First-principles data

* Rb<sub>2</sub>TiCl<sub>4</sub>Br<sub>2</sub> [I4/mmm, tetragonal], +2.4% equibiaxial strain in (001): DFT (LDA) (remark: without LO-TO splitting) highest zone-center phonon 339 cm-1